Computed values

| formula | space group | theory | HISS-predicted energy gap [eV] | calculated difference between the lowest direct and fundamental band gaps (E_dir − E_g) in HISS [eV] |
|---|---|---|---|---|
| Ba₂CaO₂Br₂ | #139 | HISS | 5.22 | 0.02 |
| Ga₃BO₆ | #62 | HISS | 6.23 | 0.06 |